AgTaO7Se2 (Cmcm, no. 63) by r²SCAN+rVV10 => hole density of states mass 9.9 m_e, effective density of valence states at 300 K 7.9e+20 per cm³, distance to the next valence band 0.00 eV
RuHBrCl6 (C2) by r²SCAN+rVV10 => hole density of states mass 9.3 m_e, effective density of valence states at 300 K 7.1e+20 per cm³, distance to the next valence band of its spin 0.44 eV